Simulation summary

LiNbO3-type nickel titanium oxide, ε_biax = -1% in the (0001) plane; r2SCAN; out-of-plane strain ε_⊥ for the (0001) orientation: 0.952 %
Fe2CoNi2 [R-3m, rhombohedral]; LDA; net magnetic moment μ: 1.44 μ_B/atom
Ga2AsN [P-4m2, tetragonal]; r2SCAN+D3(BJ); cell volume per atom: 16.4 Å3/atom
Ta3W2Pt5 [P4/mmm, tetragonal], ε_biax = -2.25% in the (001) plane; PBE; D(E) averaged from about 0.2 eV below to about 0.2 eV above E_F: 0.662 states/eV per atom; energy relative to the unstrained structure: 23.74 meV per atom; average in-plane stress (tensile positive): -11.01 GPa
ScAl3O6 [R-3, rhombohedral], same cell size and shape as GaAl3O6; PBEsol; theoretical min. direct gap: 5.601 eV
Cd2SSe [P-4m2], +4.5% biaxial strain in the (001) plane; Stillinger-Weber (force field); cell volume per atom: 27.6 Å3/atom
Sc5In2N7 [C2/m, monoclinic]; PET-OMat-S (machine-learned potential); lowest Γ-point phonon frequency excluding acoustic modes (imaginary reported as negative): 110.5 1/cm
RuCo2NiSi8 [Cm, monoclinic]; optB88-vdW; D(E) averaged from about 0.4 eV below to about 0.4 eV above E_F: 0.385 states/eV per atom
GeSn2N4 [I-42d, tetragonal], at a pressure of 8 GPa; PBE; unit-cell parameter a: 7.227 Å; unit cell dimension c: 6.672 Å; theoretical density: 6.978 g/cm3; mean distance to the closest neighbouring atom: 1.927 Å; shortest bond length from Sn to its first coordination sphere: 2.087 Å; longest Sn–X distance (X = first-shell neighbor): 2.138 Å
h-boron nitride [P6_3/mmc, hexagonal], ε_biax = +2% in the (0001) plane; rev-vdW-DF2; unit-cell parameter a: 2.560 Å; unit cell dimension c: 6.569 Å; theoretical density: 2.210 g/cm3; mean distance to the closest neighbouring atom: 1.478 Å; shortest bond length from B to its first coordination sphere: 1.478 Å; longest B–X distance (X = first-shell neighbor): 1.478 Å; vs observed: unstrained BN (hexagonal (layered), P63/mmc): a = 2.504, c = 6.661 Å; unstrained BN (hexagonal, P63/mmc): density = 2.27 g/cm³ (theoretical density)
CrW2CN2 [Amm2, orthorhombic], uniaxially strained by +1% along [100]; PBEsol; theoretical band gap E_g: 0.00 eV
SrTiI2 [P-3m1]; SevenNet-l3i5 (machine-learned potential); bulk elastic modulus: 26 GPa